- gas-phase reaction W(OEt)5 → W(OH)(OEt)4 + C2H4: ωB97M(2)//ωB97M-V (remark: not checked against measurements) enthalpy of activation at 298 K (one step) 232.2 kJ/mol
- gas-phase reaction Sn(OiPr)4 → Sn(OH)(OiPr)3 + propene: ωB97M-V//PBE0-D3(BJ) (remark: not checked against measurements) enthalpy of activation at 298 K (one step) 246.5 kJ/mol, single-step Gibbs free energy barrier at 298 K and 1 bar 240 kJ/mol, single-step Gibbs free energy barrier at 500 K and 1 bar 236 kJ/mol, single-step Gibbs free energy barrier at 700 K and 1 bar 231 kJ/mol
- abstraction reaction GeH₄ + CH₃ → GeH₃ + CH₄ in the gas phase: CCSD(T)//ωB97X-D3(BJ) (remark: the same calculation in ωB97M-V missed its lab check on activation energies; its basis overbinds saddles with such heavy atoms, so the barrier is probably too low) Δ‡H at 298 K (doublet PES, referenced to separated reactants) 24.0 kJ/mol
- the gas-phase reaction Co(EtCp)2 + NH3 → Co(EtCp)(NH2) + EtCpH: r2SCAN-D4//PBE0-D3(BJ) (remark: not checked against measurements; the saddle lies below the separated products; a ground state's spin is unsure; the products need a change of spin; the barrier from the reactants' complex may be much higher) ΔH^‡ at 298 K for one step, referenced to isolated reactants 111.8 kJ/mol